{"formula": "VIrAl2", "sg": "P4/mmm, No. 123", "xc": "r2SCAN", "mean interband ε″ (800–2500 nm)": 20}
{"formula": "CuPO4", "sg": "I-4", "xc": "r2SCAN", "ΔHf [eV atom⁻¹]": -1.5}
{"formula": "CaY2Cu", "sg": "P4/mmm", "xc": "r2SCAN", "Vzz(Cu) [×10²¹ V/m²]": 0.87, "(Vxx − Vyy)/Vzz at the Cu site": 0.00, "magnitude of the Cu quadrupole coupling constant [MHz]": 4.63, "max. NQR freq. (Cu) [MHz]": 2.32}
{"formula": "AgCu2SnF8", "sg": "C2/m, No. 12", "xc": "r²SCAN+U", "ΔHf [eV atom⁻¹]": -2.0}
{"formula": "Tl2CdBr2Cl2", "sg": "Ama2, No. 40", "xc": "r²SCAN+rVV10", "effective electron mass in the c direction [m0]": 0.79, "effective mass of electrons along the crystallographic b axis [m0]": 0.91, "electron effective mass along the a axis [m0]": 2.9}
{"formula": "Rb3NiO3", "sg": "Cmcm", "xc": "r²SCAN+U", "spacing between the uppermost valence band and the next one of like spin [eV]": 0.00}
{"formula": "Ti2VSi6", "sg": "C222", "xc": "r2SCAN", "reflectivity at 450 nm [%]": 44, "reflectivity at 550 nm [%]": 48, "reflectivity at 633 nm [%]": 47, "reflectivity at 650 nm [%]": 47}
{"formula": "C12H8CuMo3N4O11", "sg": "P-1, No. 2", "xc": "r²SCAN+rVV10", "density of states effective mass for electrons [m0]": 18, "conduction-band effective DOS at 300 K [cm^-3]": 1.8e+21, "CB1–CB2 separation within the CBM spin channel [eV]": 0.81, "effective hole mass in the layer plane [m0]": 49, "m*_DOS,h [m0]": 14, "Nv at 300 K [cm^-3]": 1.3e+21}